Calculated properties

- Nb3Ir on 6H-SiC (0001): r2SCAN with HSE06 band edges (remark: this method failed its lab check) n-type Schottky barrier 0.99 eV, p-type Schottky barrier 1.92 eV
- Na2S (110)/Cu2CdSnTe4 (001) stack: r2SCAN+rVV10 work of separation 0.47 J m-2, shortest interfacial contact distance 2.22 angstrom, interfacial dipole shift -0.88 eV
- NiGa on 4H-SiC(0001): r2SCAN specific interface energy γi 1.81 J m-2
- I41/amd Mg2NF(001) on Pbam PbZrO3(001): r2SCAN+rVV10 with HSE06 band edges Ev(Mg2NF) - Ev(PbZrO3) 0.23 eV, Ec(Mg2NF) - Ec(PbZrO3) 0.37 eV
- Pd (001) on Sr2TiO4 (001) (K2NiF4 structure): r2SCAN+rVV10 (remark: this method failed a lab check: a work of adhesion's change between two substrates) work of separation 1.24 J m-2, work of adhesion (capped at twice the metal surface energy) 1.24 J m-2, θc 114 deg
- AlGaAs2 (100) [zincblende (110)]/ZnSnP2 (110) stack: r2SCAN+rVV10 work of separation 1.98 J m-2, shortest interfacial contact distance 2.35 angstrom, potential step due to the interface dipole -0.11 eV
- Sr3GeO (010) with a Zn (0001) overlayer: r2SCAN+rVV10 with HSE06 band edges (remark: this method failed a lab check: a barrier's change between two metals on one substrate) n-type Schottky barrier 0.81 eV, p-type Schottky barrier -0.15 eV
- Mo3P on InP (110): r2SCAN with HSE06 band edges (remark: this method failed its lab check) n-type Schottky barrier 0.33 eV, p-type Schottky barrier 1.01 eV
- trigonal GeO2 (10-10)/WN (0001) stack: r2SCAN+rVV10 (remark: an idealized interface; this method failed its lab check) frozen-ion inverse interfacial capacitance -2.3 m²/F, EOT increase with ions held fixed -0.8 angstrom
- Ge in place of Si at the interface of SiO2 on Si(001), graded model, 1.69×10¹⁴ per cm²: HSE06 (remark: energies inside the oxide are probably several eV too high; an idealized interface; this method failed its lab check) relative energy when substituting for Si in the bulk-like region of Si (main interface site = 0) 0.07 eV, E_rel (substitutional, Si atomic layer 2, main interface site = 0) 0.00 eV, energy at the Si site in bulk SiO2 relative to the main interface site 3.82 eV
- Rh (001) on HfO2 (001) (baddeleyite structure): r2SCAN+rVV10 (remark: this method failed a lab check: a work of adhesion's change between two substrates) work of separation 1.75 J m-2, work of adhesion (capped at twice the metal surface energy) 1.75 J m-2, θc 116 deg
- TiN (100)/MgB4 (001) stack: r2SCAN+rVV10 (remark: this method failed a lab check: work of separation) work of separation 1.66 J m-2